Computed values

r²SCAN gives B at the (11-24)[1-100] symmetric tilt grain boundary in hcp Ru (most stable site, one solute atom per 0.65 nm²) a shortest B-Ru distance from the solute of 2.15 angstrom, a Bader charge of the B solute of -0.14 e and a volume of the Voronoi polyhedron around the B solute of 10.2 Å^3.
HSE06 gives vanadium on the gallium site in ZB GaAs (remark: spin-orbit coupling matters here, and is left out; less sure for a partly filled d or f shell; a charge may not be stable; this method missed its lab check) an acceptor ionization energy (−1/0) of 1.25 eV and a (−1/0) level's depth below the conduction band minimum of 0.11 eV.
r²SCAN gives interstitial Ni in WSi2 in I4/mmm a QTAIM atomic charge q(Ni) of -2.36 e, a μ(Ni) of 0.0 μB, a defect relaxation volume of 15.5 Å^3, a shortest Ni-Si interatomic distance of 2.05 angstrom and a shortest Ni-W interatomic distance of 2.59 angstrom.
LAK on r²SCAN geometries gives an O atom (bonded to 1 In and 2 Ga; 3.15 Å from the defect) at an O vacancy (charge +2; the missing O was bonded to 1 In, 1 Ga and 1 Zn; nearest metals Ga at 1.7 Å, Zn at 2.4 Å, In at 2.9 Å, Zn at 3.1 Å and In at 3.6 Å) in amorphous InGaZnO4 (cooled at 270 K/ps) (remark: such values missed their lab check; a learned potential made the glass; the structure isn't a minimum in HSE06) a ¹⁷O quadrupole coupling constant (C_Q) of 5.14 MHz.
ωB97M-V/SMD//B3LYP-D4 gives SiGe etching by aqueous HF2⁻ plus NH4⁺ (cluster Si(GeH3)(OH)2-GeH3, Si-Ge bond broken) (3 further explicit waters, etchant at 1 mol/L, its parts already together, associative path) (remark: this method missed its lab check; the change with temperature is unreliable; ωB97M-V's barriers for Ge and SiGe are far above those from measured etch rates) a ΔG‡(80 °C, largest rise from reactants or any earlier minimum) of 53.5 kJ mol⁻¹ and a decadic logarithm of the Eyring–Polanyi rate per bond in s⁻¹ at 80 °C with the pre-formed etchant complex at 1 mol dm⁻³ of 5.0.
r²SCAN-D4//PBE0-D3(BJ) gives gaseous FeCl (remark: a ground state's spin is unsure) an energy of the sextet relative to the quartet of -10.2 kJ/mol.
r²SCAN-D4/SMD//B3LYP-D4 with no outer waters gives the aqueous conversion of [Fe(C6H5O7)(H2O)3] (octahedral, sextet, ligand bound by 1 alcohol O and 2 carboxyl O, protonated at carboxyl O) to [Fe(C6H6O7)(OH)(H2O)2] (octahedral, sextet, ligand bound by 1 alcohol OH and 2 carboxyl O, protonated at carboxyl O and coordinated alcohol O) (balanced by liquid water; ligand, in any protonation state: citrate) (remark: not checked against measurements) a Gibbs energy change under standard-state conditions at 25 °C of 18.7 kJ mol⁻¹.
r²SCAN predicts that a Zn atom (bonded to 6 O at 2.05 to 2.33 Å) in a-GaZnO (Ga:Zn = 2:1) (defect-free, quenched sample 1) (remark: such values missed their lab check; a learned potential made the glass) has a zinc-67 quadrupolar coupling C_Q of -18.7 MHz and an asymmetry parameter η of the electric field gradient tensor of 0.77.
HSE06 on r²SCAN geometries gives an In atom (bonded to 6 O; 3.86 Å from the defect) at interstitial H (charge +1; as a hydroxyl; nearest metals In at 2.6 Å, In at 2.6 Å, Ga at 2.8 Å, In at 2.8 Å and In at 3.2 Å) in amorphous In-Ga oxide (In:Ga = 3:1) (remark: such values missed their lab check, which had only other elements; a learned potential made the glass; includes a lasting rearrangement of the glass; the sign means little, as η is near 1) a ¹¹⁵In C_Q of -119 MHz.
r²SCAN predicts that an extra molybdenum atom in phosphosilicate glass with a 1:8 P-to-Si ratio (charge 0, mean over cells) (remark: the glass is a bond-switching model) has a Bader charge of Mo at the start of migration of 2.04 e, a net spin moment at the initial site of the migration path of 0 μB, a NN distance of Mo (initial state, IS, of the migration path) of 1.74 angstrom and an initial-state strain energy of the glass matrix for migration of 13.25 eV.
r²SCAN gives Al vacancy in HfAl in Cmcm (remark: this method missed its lab check on diffusion in compounds; a lower path may exist) a migration energy along the b axis of 5.47 eV and an activation energy Q for diffusion ∥ b, defect formation energy plus migration barrier, stoichiometric compound at 300 °C of 7.73 eV.
r²SCAN gives an As dangling bond (backed by one Al, one Ga and one In) with added F near the interface of Al2O3 on As-terminated In0.5Ga0.5As(001) (0.8 Å into the In0.5Ga0.5As from interface 2, the lower As-terminated (001) face of In0.5Ga0.5As against Al2O3) (remark: one site in one model; shallow levels aren't counted; a lower structure may be missing; the passivant doesn't stay bonded at the defect; the defect moves or rebonds away from this site) a thermodynamically stable charge state for EF at the In0.5Ga0.5As valence band maximum of -1 e and a stable charge q at the In0.5Ga0.5As conduction-band edge Fermi level position of -2 e.